First-principles data

RhGe₂ [Fm-3m, #225]; PET-MAD-S 1.6 (machine-learned potential); formation energy per atom: -0.29 eV per atom